Formula & Symmetry & Method & Result \\
\hline
VTlCsCl₆ & C2 & r2SCAN+U+rVV10 & mean atoms-in-molecules (AIM) charge on Cs 0.89 e; mean atoms-in-molecules (AIM) charge on Tl 0.78 e; mean atoms-in-molecules (AIM) charge on V 1.94 e; mean atoms-in-molecules (AIM) charge on Cl -0.60 e \\
Al₂ZnCu₉ & P4/mmm & r2SCAN meta-GGA & atomic volume 12.0 Å³ per atom \\
RbCu2(SO4)2(OH)·H2O & Cm & HSE06 hybrid DFT & calculated E_gap 4.13 eV \\
Mn₂TlKCl₆ & C2/c & r2SCAN+U+rVV10 shifted to the HSE06 gap & static index of refraction (electronic only) 1.74; ε∞ 3.02; refractive index at 589 nm 1.77; birefringence Δn at long wavelengths 0.031; birefringence Δn at 589 nm 0.033; Vd 32 \\
TiK₂RbBr₆ & P1 & r2SCAN+U+rVV10 & effective mass of holes at 16° to the bc-plane normal 9.1 m_0; effective mass of holes in a direction inclined at 16° to [011̄] 18 m_0; [011] hole mass 43 m_0 \\
copper(I) phosphate & P3̄m1 & r2SCAN shifted to the HSE06 gap & ordinary index no at 589 nm (E ⊥ c) 2.26; refractive index n in the crystallographic c direction at λ = 589 nm 2.21 \\
BiGd₃Pb₄O₁₄ & R3̄m & r2SCAN meta-GGA & shortest Pb–O bond length 2.16 Å; shortest Gd–O bond length 2.32 Å; shortest Bi–O bond length 2.38 Å \\
AlAu₄Zr₅ & P4/mmm & r2SCAN meta-GGA & plasma frequency 5.04 eV; rms electron group velocity at EF 4.51 ×10⁵ m/s; figure of merit ρ0λ 9.77 ×10⁻¹⁶ Ω m²; lowest Drude plasma frequency 3.40 eV; largest intraband plasma frequency 5.68 eV; resistivity–mean free path product along the best axis 7.67 ×10⁻¹⁶ Ω m² \\
ZrSc₂C₂ & R3̄m & r2SCAN meta-GGA & perceptual lightness L* 66; colour parameter a* 0.00; b* value -3; CIELAB chroma C* 3 \\
MoLa₂O₅ & P4/m & r2SCAN+U & bulk-to-shear modulus ratio 2.61; longitudinal sound velocity 5.66 km/s; shear sound velocity 2.85 km/s; Debye sound velocity vD 3.19 km/s; Debye temperature θD 383 K; κL,min 1.0 W/m-K \\
In₄ScLiS₈ & R3m & r2SCAN meta-GGA & mean atoms-in-molecules (AIM) charge on Li 0.89 e; mean atoms-in-molecules (AIM) charge on Sc 1.90 e; mean atoms-in-molecules (AIM) charge on In 1.45 e; mean atoms-in-molecules (AIM) charge on S -1.07 e \\
Np₃Tl₄LiTe₈ & R3̄m & r2SCAN+rVV10 & magnitude of the spin contribution to the neptunium magnetic moment in the presence of SOC 3.41 μB; net spin moment with SOC 9.81 μB per formula unit \\
V₂CsS₃ & Cmcm & r2SCAN+rVV10 & calculated E_gap 0.00 eV \\
SnPtGdLi & F4̄3m & r2SCAN meta-GGA & valence-band separation Ev1 − Ev2 within the VBM spin channel 0.17 eV \\
Sc2Mg7 & P-31m & r2SCAN meta-GGA & calculated E_gap 0.00 eV \\
MgNiIn4 & Cmcm & r2SCAN meta-GGA & energy width ΔE of the hyperbolic window 0.00 eV; average interband ε₂ between 800 and 2500 nm 63 \\